{"formula": "4H-SiC", "sg": "P63mc", "case": "Rh on Si's site, 4H polytype, charge -2, spin 3/2, on the hexagonal site of Si, about C3v symmetry, nucleus: Si with 4 C at 1.82 to 1.91 Å, 3.09 Å from the atom with the most spin, mean of 3 alike", "xc": "DD-PBE0 on HSE06 geometries", "local spin population from Voronoi analysis [electrons]": 0.024}
{"formula": "monoclinic HfO₂", "sg": "No. 14", "case": "Ta-C pair (TaHf–CO), charge -2, spin 1/2, on the O site with 4 Hf at a mean 2.20 Å, about C1 symmetry, nucleus: Hf with 6 O at 2.08 to 2.30 Å and 1 C at 2.15 Å, 3.9 Å from the atom with the most spin", "xc": "HSE", "local spin population from Voronoi analysis [electrons]": 0.031, "spin-up minus spin-down s occupation in the atom's PAW sphere [electrons]": 0.001, "integrated d spin density inside the atomic PAW sphere [electrons]": 0.029}
{"formula": "alpha-quartz SiO₂", "case": "Mg-Mg pair (MgSi–MgSi), charge -1, spin 1/2, about C1 symmetry, nucleus: Si with 4 O at 1.60 to 1.70 Å, 2.63 Å from the atom with the most spin", "xc": "r2SCAN on HSE06 geometries", "local spin population from Voronoi analysis [electrons]": 0.002}
{"formula": "HfZrO4", "sg": "Pc", "case": "La on Hf's site next to a vacancy of O, polar orthorhombic phase, Hf and Zr in alternate (001) planes, charge -2, spin 1/2, on the O site with 2 Hf and 1 Zr at a mean 2.11 Å, about C1 symmetry, nucleus: La with 7 O at 2.33 to 2.89 Å, part of the defect, 3.53 Å from the atom with the most spin", "xc": "HSE", "local spin population from Voronoi analysis [electrons]": 0.114, "local p-channel spin population (PAW-sphere projection) [electrons]": 0.005, "integrated d spin density inside the atomic PAW sphere [electrons]": 0.046, "Nf↑ − Nf↓ in the atom's PAW sphere [electrons]": 0.009}
{"formula": "diamond cubic Si", "sg": "Fd-3m", "case": "S on Si's site next to Se on Si's site, charge +1, spin 1/2, about C3v symmetry, nucleus: Si with 4 Si at 2.35 to 2.36 Å, 3.86 Å from the atom with the most spin, mean of 3 alike", "xc": "r2SCAN on HSE06 geometries", "remark": "probably depends on the cell's size; sensitive to the k-mesh", "local spin population from Voronoi analysis [electrons]": 0.006}
{"formula": "zircon-type HfSiO₄", "case": "Ti-Al pair (TiHf–AlSi), charge 0, spin 1/2, about Cs symmetry, nucleus: Si with 4 O at 1.61 to 1.64 Å, 3.88 Å from the atom with the most spin", "xc": "DD-PBE0 on HSE06 geometries", "local spin population from Voronoi analysis [electrons]": 0.000}